Calculated properties

formula & symmetry & case & method & remark & result \\
\hline
Br$_6$Li$_2$Th & P$\bar{3}$1m & - & r²SCAN+rVV10 & - & calculated monolayer energy gap 4.56 eV; calculated lowest single-layer direct bandgap 4.56 eV; calculated energy gap of an isolated layer including spin–orbit effects 4.41 eV \\
MgIn2SnAs4 & I-42m & interstitial H, in the growth that favours it most & r²SCAN+rVV10 with HSE06 band edges & - & energy of defect formation with the Fermi level at the gap centre 1.42 eV \\
chalcopyrite BeGeP$_2$ & - & antisite germanium on the beryllium sublattice & HSE06 hybrid DFT & further charges may be stable & (2+/1+) level relative to the valence band maximum 1.43 eV; (2+/1+) level's depth below the conduction band minimum 0.19 eV; (1+/0) level relative to the valence band maximum 1.57 eV; donor ionization energy (1+/0) 0.05 eV \\
Cu$_2$GeMgTe$_4$ & I$\bar{4}$2m & copper-site neodymium & r²SCAN+rVV10 with HSE06 band edges & further charges may be stable; 4f levels left out & (2+/1+) level relative to the valence band maximum 0.42 eV; (2+/1+) level's depth below the conduction band minimum 0.46 eV; (1+/0) level relative to the valence band maximum 0.51 eV; donor ionization energy (1+/0) 0.37 eV \\
(11$\bar{2}$2) Ga$_3$Sc$_5$ surface & P6$_3$/mcm & Ga-terminated, with 2 Sc beneath & r2SCAN meta-GGA & - & azimuthally averaged tensile surface stress 0.6 N/m \\
Bi3In4S10 & P-1 & Bi vacancy, site 2i at 0.08 0.25 0.12 & r²SCAN with HSE06 band edges & further charges may be stable & (3+/1+) level relative to the valence band maximum 0.38 eV; (3+/1+) level's depth below the conduction band minimum 1.20 eV; (1+/1-) level relative to the valence band maximum 0.59 eV; (1+/1-) level's depth below the conduction band minimum 0.99 eV \\
CdI2-type HfS$_2$ & - & hydrogen in an interstitial position & r²SCAN+rVV10 with HSE06 band edges & - & (1+/1-) level relative to the valence band maximum 1.67 eV; (1+/1-) level's depth below the conduction band minimum 0.19 eV \\
(10$\bar{1}$) BrI$_3$Pb$_3$S surface & P2$_1$/m & terminated by I (out of PbIBr), with PbBr (out of PbIBr) and Pb beneath, from the bulk band edges & HSE06 hybrid DFT & - & ionization energy 6.5 eV \\
Te$_2$Ti & P$\bar{3}$m1 & - & r²SCAN+rVV10 & - & E$_{exf}$ per unit area 22.5 meV/Å^2; exfoliation energy E$_{exf}$ 93 meV atom⁻¹; N(E$_F$) of the monolayer 0.44 per eV per atom; work function of the layer 4.95 eV; layer thickness d (between outermost atomic centres) 3.43 Å \\
sphalerite (SZn) & - & sulfur-site fluorine & DD-RSH-CAM & - & (1+/1-) level relative to the valence band maximum 3.12 eV; (1+/1-) level's depth below the conduction band minimum 0.96 eV \\
AgAlSe$_4$Zn$_2$ & I$\bar{4}$2m & self-trapped hole polaron & r2SCAN meta-GGA & no self-trapped carrier was found & self-trapping energy 0.00 eV \\
NbVO4 & I41md & (110) surface, ending in 2 O over NbV, from the bulk band edges & HSE06 hybrid DFT & - & ionization energy 7.3 eV \\
KTP-type KO$_5$PSn & - & native potassium interstitial & DD-RSH-CAM & further charges may be stable & (1+/0) level relative to the valence band maximum 6.97 eV; donor ionization energy (1+/0) 0.83 eV \\
In$_2$Pt & Fm$\bar{3}$m & neutral vacant platinum site, at the Pt-rich extreme & r2SCAN meta-GGA & - & E$_f$ 2.1 eV \\
GeO$_5$Sr$_3$ & P4/ncc & germanium-site aluminum & r²SCAN with HSE06 band edges & further charges may be stable & full width at half maximum of the emission band at 300 K for electron capture at charge 0 0.59 eV \\
HfO$_4$Si & I4$_1$/amd & defect pair of silicon-site phosphorus and oxygen-site fluorine & HSE06 hybrid DFT & some electrons of F_O–P_Si(-6) may be the host's own; F_O–P_Si(-6) may not be converged; the host may rearrange around F_O–P_Si(-6) & metastable (5-/6-) level relative to the valence band maximum 6.14 eV; metastable (5-/6-) level's depth below the conduction band minimum 1.10 eV \\
(100) fresnoite-type O$_8$Rb$_2$V$_3$ surface & - & O-terminated, with Rb beneath & r²SCAN+U & - & position of filled surface states above the valence band edge 0.22 eV; azimuthally averaged tensile surface stress 0.9 N/m \\
(011) Al$_3$La$_2$RhSi$_2$Y surface & Amm2 & Al-terminated, with LaRhAl beneath and, on the other side, Si-terminated, with La beneath & r2SCAN meta-GGA & - & surface energy averaged over both terminations 1.13 J/m2; directionally averaged mean tensile surface stress f 1.5 N/m \\
rutile O$_2$Sn & - & sodium in an interstitial position, in the growth limit that most favours this defect & r²SCAN with HSE06 band edges & - & formation energy in the +1 charge state with the Fermi level at the valence band maximum -0.66 eV; formation energy in the 0 charge state with the Fermi level at the valence band maximum 2.16 eV \\
Ca2B6O11 & P21/c & B vacancy, site 4e at 0.2 0.24 0.31 & r²SCAN with HSE06 band edges & further charges may be stable & full width at half maximum of the emission band at 300 K for electron capture at charge -2 1.01 eV \\
Ag$_2$O$_9$Ti$_4$ & C2/m & vacant oxygen site, Wyck. 4i, x/a = 0.48, y/b = 0, z/c = 0.14 & r²SCAN with HSE06 band edges & - & ZPL (e⁻ capture at q = +1) 1.82 eV; reorganisation energy λ for electron capture by a centre of charge +1 0.80 eV; average phonon energy for electron capture in charge state +1 39 meV; classical barrier for electron capture by multiphonon emission at a center of charge +1 0.32 eV; luminescence peak if a centre of charge +1 captures an electron radiatively 1.01 eV; full width at half maximum of the emission band at 300 K for electron capture at charge +1 0.52 eV \\
(100) Ca$_5$Ga$_2$Sb$_6$ surface & Pbam & terminated by Ca (out of CaGa), with Ga (out of CaGa) and Sb beneath & r²SCAN+rVV10 & - & azimuthally averaged tensile surface stress 0.1 N/m \\
Fe$_2$P$_{12}$W & Pbcn & dilute-limit Zr incorporation & r2SCAN meta-GGA & it replaces W; with a chemical potential of -1.56 eV for the replaced atom & heat of solution with respect to the pure elemental solute -2.55 eV \\
Cd$_2$HgSSe$_2$ & Cmc2$_1$ & mercury-site lanthanum & r²SCAN+rVV10 with HSE06 band edges & - & (1+/0) level relative to the valence band maximum 1.19 eV; donor ionization energy (1+/0) 0.01 eV \\